DFT results

At the DFT-r2SCAN level, Na2CdSiSe4 (Pmn21) shows a density of 3.69 g/cm³ and a cohesive energy of 3.16 eV/atom.

At the r2SCAN+rVV10 level, a (0 0 1) slab of LiAlS2 (P-4m2) shows an ionization energy of 4.20 eV.

According to r2SCAN+rVV10, Sr2PtO3 (Imm2) has a bulk modulus of 115 GPa.

According to DFT-r2SCAN, Zn12As7Te2 (P1) has a net moment of 0.00 μB/atom.

At the DFT-r2SCAN level, KBa5BiZn3Ge5O21 (P21) shows a volume of 16.6 Å³/atom.

According to r2SCAN+rVV10, Pb2Sc8N7 (P63/mmc) has a density of 6.06 g/cm³, an energy above competing phases of 96 meV/atom, a cohesive energy of 6.15 eV/atom and a states at Fermi level of 0.29 per eV per atom.

According to r2SCAN+rVV10, Er2ScAs3 (Immm) (remark: 4f levels left out) has a calculated band gap of 0.00 eV.

At the DFT-r2SCAN level, ZrFeP (P-62m) shows a bulk modulus of 170 GPa.

According to DFT-r2SCAN, H(i) in ZrTaCo4 (F-43m) has a binding energy of one added H atom of -0.14 eV and a volume that one added H atom takes up of 3.5 Å³.

At the r2SCAN, harmonic level, NaBa2Y3Ag3Te9 (Cmcm) shows a lowest optical phonon at Γ (negative if imaginary) by r2SCAN of 35 cm⁻¹, a highest phonon at Γ without the LO shift by r2SCAN of 161 cm⁻¹, a lowest phonon among the waves that double the cell (negative if imaginary) by r2SCAN of 12 cm⁻¹, a most imaginary phonon (negative, or 0 if there is none) by r2SCAN of 0 cm⁻¹, a top of the phonon spectrum by r2SCAN of 168 cm⁻¹ and a mean phonon frequency by r2SCAN of 93 cm⁻¹.

At the DFT-r2SCAN level, neutral Va(Zr) in Zr4TiN (C2/c) shows an energy of a vacancy of the least electronegative element of 3.19 eV and a change of the net moment by a vacancy of 1.05 μB.

At the DFT-r2SCAN level, Tl2LaHoO6 (Pc) shows a density of 9.14 g/cm³ and an energy above competing phases of 64 meV/atom.